First-principles data

r2SCAN meta-GGA run on a-In–Ga–Zn–O with cation ratio In:Ga:Zn = 1:2:1, 11 O atoms (those within 4 Å of the defect) at interstitial H (charge -1; as H on metal; nearest metals Ga at 1.5 Å, Zn at 2.3 Å, Ga at 3.1 Å, Ga at 3.2 Å and Ga at 3.2 Å) (remark: not checked against measurements; a learned potential made the glass; usually not the lowest form at this charge; without the cell's charged background, about 0.2 eV higher per unit of positive charge) finished: mean initial-state O 1s binding-energy shift (relative to the same atoms without the defect) = 0.21 eV